Q: What does hybrid DFT (HSE06) give for AgCu3Bi3 in I4mm?
A: The energy of formation is 0.13 eV per atom.

Task: estimate the vdW-DF result for Mg2Hg2S3Te in R3m (remark: doubtful: it includes the strain energy of another functional's geometry).
Answer: energy of formation -0.79 eV per atom

Task: estimate the hybrid DFT (HSE06) result for SrAu3Pb in P4/nmm.
Answer: energy of formation -0.36 eV per atom

Task: estimate the hybrid DFT (HSE06) result for Pd4InSn2Sb in Pmm2.
Answer: energy of formation -0.57 eV per atom

Q: What does r2SCAN+rVV10 give for C16H20Te2 in P-1?
A: The energy of formation is -0.05 eV per atom.

Task: estimate the r2SCAN+rVV10 result for IrNi6Cu in P4/mmm (remark: doubtful: it includes the strain energy of another functional's geometry).
Answer: energy of formation 0.03 eV per atom

Q: What does hybrid DFT (HSE06) give for Nb3TiGe2Sn2 in P3m1?
A: The energy of formation is -0.23 eV per atom.

Q: What does AM05 give for V3Cr3Ge2 in Pmm2 (remark: doubtful: it includes the strain energy of another functional's geometry)?
A: The energy of formation is -0.34 eV per atom.

Task: estimate the r2SCAN+rVV10 result for AgHgPS4 in I-4.
Answer: energy of formation -0.31 eV per atom

Task: estimate the DFT (PBEsol) result for Ga4Al3NSb6 in R3m.
Answer: energy of formation 0.01 eV per atom

Task: estimate the SevenNet-l3i5 (machine-learned potential) result for C15 HfNi2.
Answer: energy of formation -0.49 eV per atom

Task: estimate the DFT (r2SCAN) result for ScWCo in Imma (remark: doubtful: it includes the strain energy of another functional's geometry).
Answer: energy of formation -0.02 eV per atom

Task: estimate the DFT (r2SCAN) result for GaAlPAs in Pmm2.
Answer: energy of formation -0.58 eV per atom

Task: estimate the SOGGA result for Fe2Rh5Si in Pbam.
Answer: energy of formation -0.31 eV per atom

Q: What does SOGGA give for Zr3Se2Te4 in P-3m1 (remark: doubtful: it includes the strain energy of another functional's geometry)?
A: The energy of formation is -0.99 eV per atom.

Q: What does DFT (r2SCAN) give for TiNb2CoCu6 in P4mm?
A: The energy of formation is 0.05 eV per atom.